Computed values

formula & case & functional & remark & result \\
\hline
unsupported 6-cation-layer Hf$_{0.5}$Zr$_{0.5}$O$_{2}$ (001) slab cleaved from the tetragonal P42/nmc phase & indices based on a 3.6 × 3.6 × 5.2 Å unit cell, layered Hf/Zr ordering, 1 adsorbed NH$_{3}$ per face, 26 Å² surface cell & r2SCAN on r2SCAN+rVV10 geometries & not checked against measurements; the film left that phase as it relaxed, and what it became depends on the search & surface excess energy per unit area relative to the parent crystal and gaseous NH$_{3}$ at 0 K, averaged over both sides 0.496 J m-2; E$_{form}$ from bulk monoclinic P21/c and free molecular NH$_{3}$ at 0 K 246.1 meV per cation; E$_{ads}$ per NH$_{3}$ on the clean slab (negative if exothermic) -1.488 eV \\
(0001) slab in vacuum with 2 cation layers cleaved from bulk wurtzite GaN (space group P6_3mc) & bare, faces named by its polarization as cut & LDA on r2SCAN+rVV10 geometries & not checked against measurements; the film left that phase as it relaxed, and what it became depends on the search & slab energy in excess of the bulk crystal divided by the total area of both surfaces 1.378 J m-2; energy relative to bulk wurtzite (P63mc) 755.5 meV per cation; ΔE$_{vac}$ (P+ surface minus P− surface) 0.00 eV \\
freestanding HfO$_{2}$ membrane with (001) faces and 4 cation layers, derived from the polar oIII polymorph (Pca2_1) & polar axis: c, adsorbed H$_{2}$O: 2 per face, cell area: 26 Å² & r2SCAN+rVV10 & not checked against measurements; includes the effect of the field from its faces' net charge; it may have no barrier to the lower form; only metastable & surface excess energy per unit area relative to the parent crystal and gaseous H$_{2}$O at 0 K, averaged over both sides 0.068 J m-2; E$_{form}$ from bulk monoclinic P21/c and free molecular H$_{2}$O at 0 K 72.6 meV per cation; E − E$_{min}$ (E$_{min}$: lowest energy found for this film) 82 meV per cation \\
unsupported 6-cation-layer ZrO$_{2}$ (001) slab cleaved from the tetragonal P42/nmc phase & Miller indices referred to a 3.6 × 3.6 × 5.2 Å cell, 1 HF adsorbed per 26 Å² surface cell on each side & LDA on r2SCAN+rVV10 geometries & not checked against measurements; the film left that phase as it relaxed, and what it became depends on the search & surface excess energy per unit area relative to the parent crystal and gaseous HF at 0 K, averaged over both sides 0.005 J m-2; E$_{form}$ from bulk monoclinic P21/c and free molecular HF at 0 K 56.1 meV per cation; E$_{ads}$ per HF on the clean slab (negative if exothermic) -2.676 eV \\